{"formula": "a-In–Ga–Zn–O with cation ratio In:Ga:Zn = 2:1:3", "case": "O atom (neighbours Ga at 1.90 Å (which has 4 O), Zn at 2.04 Å (4 O), Zn at 2.19 Å (4 O), In at 2.21 Å (5 O); 2.19 Å from the defect) at an O vacancy (charge 0; the missing O was bonded to 3 In and 1 Zn; nearest metals In at 2.2 Å, In at 2.3 Å, Zn at 2.4 Å, Zn at 3.2 Å and Zn at 3.2 Å)", "xc": "r2SCAN with half a core hole", "remark": "such values missed their lab check; a learned potential made the glass; it may ionize in a larger cell; includes a lasting rearrangement of the glass", "change in oxygen K-edge X-ray absorption onset energy from that of the same atom without the defect [eV]": -0.01, "O K-edge XANES centroid shift (same atom, with defect minus without) [eV]": -0.40}
{"formula": "clean GaSb (110)", "case": "reaction GeH4(g) → GeH3* + H* (dissociative adsorption; GeH3 goes to the Ga atom and H to the Sb atom) at two bonded surface atoms (bare Ga and bare Sb), 1.58 nm² surface cell", "xc": "r2SCAN+rVV10", "transition-state interatomic distance of the Ge–Ga bond made in the reaction [Å]": 2.61, "transition-state interatomic distance of the H–Sb bond made in the reaction [Å]": 2.09, "transition-state interatomic distance of the Ge–H bond broken in the reaction [Å]": 1.99, "lower bound on the imaginary vibrational wavenumber of the transition state [cm^-1]": 607}
{"formula": "ordered Hf0.5Zr0.5O2", "sg": "No. 7", "case": "defect pair of La substituting for Zr and Al substituting for Zr, polar orthorhombic phase, Hf and Zr in alternate (001) planes, charge -2, atom: O with 2 Hf at 2.02 to 2.18 Å and 1 Zr at 2.05 Å, 2.9 Å from the defect", "xc": "r2SCAN meta-GGA", "ground-state Bader charge of O [e]": -1.29, "O Bader charge variation ΔQ with respect to the perfect lattice [e]": 0.05}
{"formula": "a-In-Zn-O (In:Zn = 5:1) containing an O_i defect", "case": "site stable as a peroxide at charge 0, O coordinated by In (2.26 Å) and In (2.33 Å), its partner O by Zn (2.06 Å), In (2.29 Å) and In (2.36 Å), with E_F at the CBM and the chemical potential taken from ½O2", "xc": "HSE06 (relaxed in HSE06)", "remark": "a learned potential made the glass; not checked against measurements, and a related check on crystals missed; one site in one model; includes a lasting rearrangement of the glass", "E^f (q = -2) [eV]": -0.74}
{"formula": "zinc-blende gallium phosphide", "sg": "No. 216", "case": "defect pair of Te substituting for P and O substituting for P, charge +1, spin 1/2, about C1 symmetry, nucleus: Ga with 1 O at 1.95 Å, 2 P at 2.34 to 2.37 Å and 1 Te at 2.67 Å, 3.76 Å from the atom with the most spin", "xc": "r2SCAN on HSE06 geometries", "remark": "this charge is never the stable one; the isotropic part lacks core polarization; in a test radical the isotropic part was over 25% off the all-electron value", "isotropic hyperfine parameter a(⁶⁹Ga) [MHz]": 120, "Ga-69 dipolar hyperfine constant A_dip (A∥ = A_iso + 2A_dip) [MHz]": 4.47}
{"formula": "PbTiO3 with the perovskite structure", "case": "(111) film coherently strained by +2% in plane, Cm space group", "xc": "HSE06 on r2SCAN+rVV10 geometries", "remark": "not checked against measurements", "calculated band gap [eV]": 3.01}
{"formula": "HfO2:(Mg,Mo) in the polar Pca2₁ phase, on 6.25% and 6.25% of cation sites respectively", "case": "at zero stress, single quasirandom Hf28Mg2Mo2O64 supercell without domain walls, tensor axes: 1 long axis, 3 along P (P = 0 in fluorite)", "xc": "DFT-LDA", "remark": "not checked against measurements", "33 component of the piezoelectric strain tensor d [pm/V]": -2.6, "31 component of the piezoelectric strain tensor d [pm/V]": -3.1, "32 component of the piezoelectric strain tensor d [pm/V]": -1.6, "15 component of the piezoelectric strain tensor d [pm/V]": -2.6, "24 component of the piezoelectric strain tensor d [pm/V]": 8.6, "d33,f (clamped film, along c) [pm/V]": -4.02}
{"formula": "zirconium nitride (ZrN)", "sg": "No. 225", "case": "bromine trapped by the nitrogen vacancy, Br neighboring 6 Zr and 12 N, vacancy creation included, reference states: Br2(g) for added Br, elemental nitrogen for removed N", "xc": "r2SCAN+rVV10 on rescaled r2SCAN geometries", "remark": "not checked against measurements", "solution energy without ZPE correction [eV]": 6.37, "E_sol incl. r2SCAN ZPE [eV]": 6.41}
{"formula": "cubic aluminum arsenide", "case": "vacancy-mediated In diffusion on the Al sublattice, path: the lowest for long-range travel, charge -3", "xc": "GGA-PBEsol", "remark": "a rival form or path lies close; not checked against measurements", "pressure derivative of the migration barrier, dE_m/dP [Å³]": -1.1, "dE_m/dε for in-plane biaxial strain, (001) plane (ε > 0 in tension, min. over orientations) [meV/%]": -44, "rate of change of the diffusion barrier with equibiaxial tensile strain in the (001) plane, highest value over orientations [meV/%]": 75, "minimum strain derivative of the migration barrier over orientations, uniaxial stress along [110] (tensile strain positive) [meV/%]": -23, "max. dE_m/dε over orientations (uniaxial stress ∥ [110], tensile ε > 0) [meV/%]": 53}
{"formula": "amorphous ternary oxide containing indium and gallium in a mole ratio of 2 to 1", "case": "In atom (bonded to 5 O; to 6 O without the defect; 3.40 Å from the defect) at an O vacancy with one H 2.6 Å away (charge -1; as H on metal; the missing O was bonded to 2 In and 1 Ga; the metals nearest to the vacant site are In at 1.4 Å, In at 1.9 Å, Ga at 2.2 Å, In at 3.4 Å and In at 3.4 Å)", "xc": "LAK on r2SCAN geometries", "remark": "such values missed their lab check, which had only other elements; a learned potential made the glass; metals trap two of the electrons, and in HSE06 such forms are almost never as stable as charge +1", "nuclear quadrupole interaction constant C_Q(¹¹⁵In) [MHz]": -259}
{"formula": "gas-phase conversion of Ta(OH)F4 to Ta(OH)2F3 via protonolysis by H2O with release of HF", "xc": "PBE0-D3(BJ)//ωB97X-D3(BJ)", "remark": "the same calculation in ωB97M-V missed its lab check on activation energies; the saddle lies below the separated products", "enthalpy barrier at 298 K with respect to the free reactants on the singlet potential energy surface [kJ/mol]": 9.1}
{"formula": "β-Ga2O3", "sg": "C2/m", "case": "Co on Ga's site, on the Ga site with 6 O neighbours at a mean 2.00 Å, net spin 0 μB at charge 0 and 1 μB at charge -1, in a metastable form at charge -1", "xc": "r2SCAN meta-GGA", "remark": "the spin is unsure; a lower electronic state was found; from an extrapolated curve; such values missed their lab check", "lattice relaxation energy in charge state -1, starting from the relaxed structure of charge state 0 [eV]": 1.08, "mean number of phonons emitted (Huang–Rhys factor) on relaxing in charge state -1 from the charge 0 geometry": 21}
{"formula": "α-cristobalite SiO2(101) with 4.9 single silanols per nm²", "case": "Al atom (bonded to 3 C, and to O of the surface) of intact adsorbed Al(tBu)3, coverage 0.61 per nm²", "xc": "PBEsol ΔSCF on r2SCAN+rVV10 geometries", "remark": "its lab check passed, but had no case like this; its calibration, in a metal, may not carry over", "E_B(Al 2p3/2) (adsorbate-free surface E_vac = 0, calibrated to one experimental line) [eV]": 77.53}
{"formula": "surface step NiCl2* + H* → NiCl* + HCl* on the Al/Ni-terminated NiAl(110) surface at a preadsorbed H coverage of 12.8 nm⁻²", "case": "surface cell area 0.94 nm²", "xc": "harmonic transition-state theory on optB88-vdW//rev-vdW-DF2", "remark": "the same calculation in rev-vdW-DF2 missed its lab check on clean surfaces' barriers; the layer rearranges into a higher form than its reference, and a lower one may exist", "200 °C forward rate constant per site at unit coverages, log10(k/s⁻¹)": 3.4, "300 °C forward rate constant per site at unit coverages, log10(k/s⁻¹)": 5.4, "400 °C forward rate constant per site at unit coverages, log10(k/s⁻¹)": 6.8, "log10 of the reverse reaction rate per site in s⁻¹ at unit coverages and 300 °C": 11.7}
{"formula": "dissociation of adsorbed CH2CH into adsorbed CH2C and H on the Al/Ru-terminated RuAl(110) surface", "xc": "rev-vdW-DF2", "remark": "this method missed its lab check", "E_a from the adsorbed reactant [eV]": 0.37}
{"formula": "bixbyite In2O3", "sg": "Ia-3", "case": "Al on In's site next to Mo on In's site, charge +3, C1 symmetry, local vibrational mode: the 3rd highest of 3 found about its light atoms, mostly of atoms other than the defect's Al, in a phonon gap", "xc": "RPBE at r2SCAN's lattice", "remark": "its lab check passed, but had no case like this; the structure may be metastable in r2SCAN; further local modes may be missing; may lie within the host's longitudinal optical band", "harmonic vibrational frequency [cm^-1]": 276}